DFT (r2SCAN) gives Li2Hg (space group P6/mmm) an enthalpy of formation of -0.3 eV per atom.